Calculated properties

reaction Co(iPr-dad)2* → Co(CH3CH(CH3)NCHCNCH(CH3)CH3)(iPr-dad)* + H* on Co/Si-terminated CoSi2(110), iPr-dad: 1,4-diisopropyl-1,4-diazabutadiene / rev-vdW-DF2 / r(C···H) of the scissile bond in the transition structure: 1.54 Å / imaginary frequency of the transition state (magnitude, rigid slab): 1021 cm⁻¹ / Bader charge on the adsorbate in the transition state (net): -0.72 e / ΔE_ZPE‡ for the forward reaction: -0.19 eV
reaction Rh(hfac)(CO)2* → Rh(CF3C(O)CC(CF3)O)(CO)2* + H* on Rh(111) precovered with 7.6 H per nm², 1.57 nm² cell, hfac: hexafluoroacetylacetonate / rev-vdW-DF2 / r(C···H) of the scissile bond in the transition structure: 1.60 Å / imaginary frequency of the transition state (magnitude, rigid slab): 849 cm⁻¹ / Bader charge on the adsorbate in the transition state (net): -0.87 e / ΔE_ZPE‡ for the forward reaction: -0.17 eV
splitting of surface-bound CH₃CH(CH₃)NC(CH₃)N into surface-bound CH₃C(CH₃)NC(CH₃)N and H on the Al/Ni-terminated (110) face of NiAl already carrying 12.8 adsorbed aluminum atoms per square nanometer, surface cell area 0.94 nm² / rev-vdW-DF2 (remark: the surface itself rearranges) / r(C···H) of the scissile bond in the transition structure: 1.80 Å / imaginary frequency of the transition state (magnitude, rigid slab): 518 cm⁻¹ / Bader charge on the adsorbate in the transition state (net): -1.90 e / ΔE_ZPE‡ for the forward reaction: -0.19 eV
dissociation of adsorbed HCOOH into adsorbed COOH and H on CO-precovered Ir(211) (9.1 CO per nm²), surface cell area 1.09 nm² / rev-vdW-DF2 / r(C···H) of the scissile bond in the transition structure: 1.19 Å / imaginary frequency of the transition state (magnitude, rigid slab): 166 cm⁻¹ / Bader charge on the adsorbate in the transition state (net): -0.10 e / ΔE_ZPE‡ for the forward reaction: -0.12 eV
CH₃CH₂CH₂N(CH₃)CH₃* → CH₃CHCH₂N(CH₃)CH₃* + H* on the Al-terminated Ni₂Al₃(101̄1) surface / rev-vdW-DF2 / r(C···H) of the scissile bond in the transition structure: 1.47 Å / imaginary frequency of the transition state (magnitude, rigid slab): 1252 cm⁻¹ / Bader charge on the adsorbate in the transition state (net): -0.89 e / ΔE_ZPE‡ for the forward reaction: -0.20 eV
transfer of one hydrogen atom from CH₃CH₂OH* to the surface, leaving CH₂CH₂OH*, on Mo(110) initially covered with 2.3 Cp rings/nm², surface cell area 1.75 nm² / rev-vdW-DF2 / r(C···H) of the scissile bond in the transition structure: 1.47 Å / imaginary frequency of the transition state (magnitude, rigid slab): 1067 cm⁻¹ / Bader charge on the adsorbate in the transition state (net): -0.45 e / ΔE_ZPE‡ for the forward reaction: -0.16 eV
WSi₂(112) surface reaction W(CH₃)₆* → W(CH₂)(CH₃)₅* + H* (tetragonal structure, Si-terminated slab, 14.5 at./nm² of preadsorbed Si), surface cell area 1.24 nm² / rev-vdW-DF2 (remark: the search may have missed a lower arrangement of the layer; a lower path, on which other bonds change too, may exist; the barrier may be too low, as DFT didn't follow the whole path) / r(C···H) of the scissile bond in the transition structure: 2.12 Å / imaginary frequency of the transition state (magnitude, rigid slab): 136 cm⁻¹ / Bader charge on the adsorbate in the transition state (net): -0.67 e / ΔE_ZPE‡ for the forward reaction: -0.18 eV
CH₃CH₂OH* → CH₂CH₂OH* + H* on Ru(0001) with 1.3 1,5-cyclooctadiene molecules per nm² preadsorbed, 1.59 nm² cell, cod: 1,5-cyclooctadiene / rev-vdW-DF2 / r(C···H) of the scissile bond in the transition structure: 1.51 Å / imaginary frequency of the transition state (magnitude, rigid slab): 959 cm⁻¹ / Bader charge on the adsorbate in the transition state (net): -0.20 e / ΔE_ZPE‡ for the forward reaction: -0.16 eV
dissociation of adsorbed CH₃ into CH₂* and H* on Al-terminated ZrAl₃(110) (D0₂₃ structure) / rev-vdW-DF2 / r(C···H) of the scissile bond in the transition structure: 1.62 Å / imaginary frequency of the transition state (magnitude, rigid slab): 1305 cm⁻¹ / Bader charge on the adsorbate in the transition state (net): -1.45 e / ΔE_ZPE‡ for the forward reaction: -0.15 eV
CH₂CHCH₂(a) → CH₂CCH₂(a) + H(a) on the Pt(111) facet / rev-vdW-DF2 / r(C···H) of the scissile bond in the transition structure: 1.60 Å / imaginary frequency of the transition state (magnitude, rigid slab): 799 cm⁻¹ / Bader charge on the adsorbate in the transition state (net): 0.08 e / ΔE_ZPE‡ for the forward reaction: -0.14 eV
the reaction Ti(C6H6)2* → Ti(cyclo[CCHCHCHCHCH])(C6H6)* + H* on Si-terminated C54-TiSi2(111) precovered with 1.7 C6H6 per nm², 1.82 nm² cell / rev-vdW-DF2 (remark: the barrier may be too low, as DFT didn't follow the whole path) / r(C···H) of the scissile bond in the transition structure: 1.37 Å / imaginary frequency of the transition state (magnitude, rigid slab): 315 cm⁻¹ / Bader charge on the adsorbate in the transition state (net): -0.33 e / ΔE_ZPE‡ for the forward reaction: -0.15 eV
the reaction Cu(P(CH3)3)(Cp)* → Cu(cyclo[CCHCHCHCH])(P(CH3)3)* + H* on Al-terminated θ-CuAl2(001) precovered with 3.3 (Cp) per nm², 1.83 nm² cell / rev-vdW-DF2 (remark: the surface itself rearranges; the layer rearranges into a higher form than its reference, and a lower one may exist; the search may have missed a lower arrangement of the layer) / r(C···H) of the scissile bond in the transition structure: 1.63 Å / imaginary frequency of the transition state (magnitude, rigid slab): 1175 cm⁻¹ / Bader charge on the adsorbate in the transition state (net): -1.70 e / ΔE_ZPE‡ for the forward reaction: -0.18 eV
Ni(CH₂CHCH₂)₂* scission to Ni(CH₂CHCH₂)(CH₂CCH₂)* + H* over Ni-terminated δ-phase Ni₂Si (100) (lattice axes b < a < c) carrying 2.9 preadsorbed CH₂CHCH₂ per nm², surface cell area 1.05 nm² / rev-vdW-DF2 (remark: the layer rearranges into a higher form than its reference, and a lower one may exist) / r(C···H) of the scissile bond in the transition structure: 1.50 Å / imaginary frequency of the transition state (magnitude, rigid slab): 797 cm⁻¹ / Bader charge on the adsorbate in the transition state (net): -0.43 e / ΔE_ZPE‡ for the forward reaction: -0.19 eV
CH₃N(CH₂)CHCH(O)N(CH₃)CH₃(a) → CH₃N(CH)CHCH(O)N(CH₃)CH₃(a) + H(a) on the Co(0001) facet / rev-vdW-DF2 / r(C···H) of the scissile bond in the transition structure: 1.62 Å / imaginary frequency of the transition state (magnitude, rigid slab): 831 cm⁻¹ / Bader charge on the adsorbate in the transition state (net): -1.05 e / ΔE_ZPE‡ for the forward reaction: -0.12 eV
CH₃CHCH₂* → CH₂CHCH₂* + H* on Si-terminated IrSi(011) (b < a < c) with 5.1 Cl nm⁻² preadsorbed, surface cell area 1.57 nm² / rev-vdW-DF2 (remark: the layer rearranges into a higher form than its reference, and a lower one may exist) / r(C···H) of the scissile bond in the transition structure: 1.43 Å / imaginary frequency of the transition state (magnitude, rigid slab): 643 cm⁻¹ / Bader charge on the adsorbate in the transition state (net): -0.23 e / ΔE_ZPE‡ for the forward reaction: -0.17 eV
reaction Co(acac)2* → Co(CH3C(O)CHC(CH2)O)(acac)* + H* on Co/Si-terminated CoSi(100) precovered with 6.4 Cl per nm², 1.56 nm² cell, acac: acetylacetonate / rev-vdW-DF2 / r(C···H) of the scissile bond in the transition structure: 1.66 Å / imaginary frequency of the transition state (magnitude, rigid slab): 671 cm⁻¹ / Bader charge on the adsorbate in the transition state (net): -0.13 e / ΔE_ZPE‡ for the forward reaction: -0.13 eV
reaction Ru(dmbd)(CO)3* → Ru(CH3C(CH2)C(CH2)CH2)(CO)3* + H* on Al-terminated RuAl(100) precovered with 22.3 Ru per nm², 1.61 nm² cell, dmbd: 2,3-dimethylbutadiene / rev-vdW-DF2 (remark: the search may have missed a lower arrangement of the layer) / r(C···H) of the scissile bond in the transition structure: 1.47 Å / imaginary frequency of the transition state (magnitude, rigid slab): 933 cm⁻¹ / Bader charge on the adsorbate in the transition state (net): -1.10 e / ΔE_ZPE‡ for the forward reaction: -0.13 eV
reaction cyclo[CCHCHCHCHCH]* → cyclo[CCCHCHCHCH]* + H* on Ru/Si-terminated CsCl-type RuSi(110) precovered with 12.3 Si per nm², surface cell area 0.97 nm² / rev-vdW-DF2 (remark: the barrier may be too high, as the path starts above the reactants' lowest state; the surface itself rearranges) / r(C···H) of the scissile bond in the transition structure: 1.33 Å / imaginary frequency of the transition state (magnitude, rigid slab): 638 cm⁻¹ / Bader charge on the adsorbate in the transition state (net): -1.21 e / ΔE_ZPE‡ for the forward reaction: -0.19 eV
CH₂CHCH₂(ads) → CH₂CHCH(ads) + H(ads) on RhSi(011) (MnP structure, b < a < c), Si termination, Si precoverage 10.1 nm⁻², surface cell area 1.58 nm² / rev-vdW-DF2 (remark: the surface itself rearranges; the search may have missed a lower arrangement of the layer) / r(C···H) of the scissile bond in the transition structure: 2.01 Å / imaginary frequency of the transition state (magnitude, rigid slab): 797 cm⁻¹ / Bader charge on the adsorbate in the transition state (net): -2.45 e / ΔE_ZPE‡ for the forward reaction: -0.20 eV